MS2 run on SnGe2O6 [No. 5], P1 atomic arrangement with 33% mixed pairs (remark: doubtful: it includes the strain energy of another functional's geometry) finished: formation energy = -1.54 eV per atom
DFT (PBE) run on hafnium indium carbide MAX phase finished: formation energy = -0.75 eV per atom
DFT (PBE) run on TiWO5 [No. 107] finished: formation energy = -2.39 eV per atom
DFT-LDA run on Nb3Si4As2 [No. 21] (remark: doubtful: it includes the strain energy of another functional's geometry) finished: formation energy = -0.54 eV per atom
PET-MAD-S 1.6 (machine-learned potential) run on NbTiSiGe [No. 47] finished: formation energy = -0.36 eV per atom
DFT (PBE) run on ErVB4 [Pbam] finished: formation energy = -0.73 eV per atom
r2SCAN meta-GGA run on Na2TaNbO6 [No. 5] finished: formation energy = -2.80 eV per atom
r2SCAN meta-GGA run on MgSiO3 [R32] finished: formation energy = -2.90 eV per atom; vs lab value: MgSiO3 (enstatite, Pbca): formation enthalpy -1549 kJ/mol (298 K)
DFT-LDA run on ordered InSe0.5S0.5 [No. 187] finished: formation energy = -0.59 eV per atom
DFT (PBE) run on ordered Cs0.5K0.5I [No. 164] finished: formation energy = -1.60 eV per atom
SevenNet-0+D3(BJ) (machine-learned potential) run on ordered Ge0.25Si0.75O2 [No. 65] finished: formation energy = -2.50 eV per atom
MACE-MPA-0 (machine-learned potential) run on SrAg3AuSb2 [No. 160] finished: formation energy = -0.30 eV per atom
DFT (PBE) run on Al2NP [No. 160] finished: formation energy = -0.67 eV per atom
r2SCAN meta-GGA run on tungsten trisulfide (WS3) [No. 63] (remark: doubtful) finished: formation energy = -0.23 eV per atom
LAK run on MoGeHf [No. 107] (remark: doubtful: it includes the strain energy of another functional's geometry) finished: formation energy = -0.25 eV per atom
DFT (PBEsol) run on MoAl5 [P6322] finished: formation energy = -0.24 eV per atom